Computed values

* cubic Rh (Fm-3m, No. 225), (557) facet, vicinal to (111), no surface reconstruction: LDA on rescaled PBEsol geometries (remark: not checked against measurements) electron work function 5.39 eV [experiment: Rh (Fm-3m): work function = 4.98 eV (thermionic emission)]
* cubic Cu (Fm-3m, No. 225), (9 9 -1) facet, vicinal to (110), no surface reconstruction: GGA-PBEsol (remark: not checked against measurements) electron work function 4.52 eV